Calculated properties

HSE03 run on InB3P2Sb2 [R3m, No. 160], (11-20)-oriented surface, 9.3 Å film finished: electron affinity = 4.21 eV
WC run on Cu2O [Pn-3m] finished: theoretical band gap = 0.44 eV; vs lab value: band gap 2.2 eV (0 K)
LDA run on HfTiN2 (hafnium titanium nitride) [P4/mmm, No. 123], (110)-oriented surface, 6.5 Å film finished: work function = 2.76 eV
PET-MAD-S 1.6 (machine-learned potential) run on Hg2SSe [Pmc21, No. 26], (110)-oriented surface, 7.4 Å film finished: surface energy = 0.18 J/m²
revPBE run on SiGe5N8 [Pm, No. 6], O_i^0 defect, 28-atom cell finished: theoretical widest gap near the Fermi level = 1.928 eV, theoretical gap between filled and empty levels = 1.928 eV
GGA-PBE run on B2 RuAl [Pm-3m], (110) surface, 12.6 Å film (remark: doubtful: it includes the strain energy of another functional's geometry) finished: surface energy = 2.26 J/m²
GFN1-xTB (tight binding) run on SnSi4C3Ge2 [Cm, No. 8], Sn_Si^0 defect (site 3 of 4), 30-atom cell finished: density of states within about 0.4 eV of the Fermi level = 0.157 states/eV per atom
GGA-PBE run on ZrTiO4 (zirconium titanium oxide) [I-4m2, No. 119], (100)-oriented surface, 3.9 Å film finished: electron affinity = 3.64 eV
GGA-PBE run on Cu2InGaO4 (copper indium gallium oxide) [P-3m1, No. 164], v_In^0 defect, 32-atom cell finished: net spin moment of the cell = 3 μB, largest spin moment on one atom = 0.217 μB
GGA-PBE run on Li2GaAlO4 (lithium gallium aluminum oxide) [C2/m, No. 12], (010)-oriented surface, 7.2 Å film finished: electron affinity = 3.27 eV
GGA-PBEsol run on TiRhCoAl intermetallic [P4mm, No. 99], (110)-oriented surface, 6.4 Å film finished: density of states within about 0.2 eV of the Fermi level = 0.533 states/eV per atom
GGA-PBEsol run on B2 ScCd [Pm-3m], (110) surface, 14.8 Å film finished: work function = 3.95 eV
LDA run on Co2NiCu2 intermetallic [Immm, No. 71], (001)-oriented surface, 12.4 Å film (remark: doubtful: it includes the strain energy of another functional's geometry) finished: surface energy = 3.87 J/m²
GGA-PBEsol run on GeSiCSn [R3m], (11-20) surface, 7.5 Å film finished: mean distance to the nearest neighbour = 2.052 Å, distance between the film's outermost nuclei = 6.773 Å, shortest distance between two atoms = 1.793 Å
r²SCAN run on face-centered cubic Ru, (111)-oriented surface, 8.8 Å film (remark: doubtful: it includes the strain energy of another functional's geometry) finished: surface energy = 2.59 J/m²
WC run on NiAs-type NiBi [P63/mmc], (11-20) surface, 8.2 Å film finished: density of states within about 0.4 eV of the Fermi level = 0.672 states/eV per atom